Formula  Space group  Theory  Formation energy [eV per atom]
Zr2TiVS8  P-3m1, no. 164  r²SCAN+D3(BJ)  -1.54